DFT results

Compound & Space group & Case & Functional & Electron affinity (EA) [eV] \\
\hline
CdHg$_{2}$Zn$_{2}$Te$_{5}$ & C2 & (100)-oriented surface, t$_{film}$ = 15.0 Å & DFT (PBEsol) & 4.3 \\